P-for-Ti substitutional defect at the coincidence heterointerface between C54 TiSi2(001) and Ru(0001), one solute atom per 0.79 nm², matched at 1:3 surface cells, rotated by 29.9°, Ru strained by 2% and 1.4%, with a the shortest axis and c the longest; RPBE (remark: not checked against measurements; an idealized interface, with no sites tried inside the Ru); segregation energy at the most stable site, relative to a substitutional site in bulk TiSi2 (negative = favorable segregation) -1.85 eV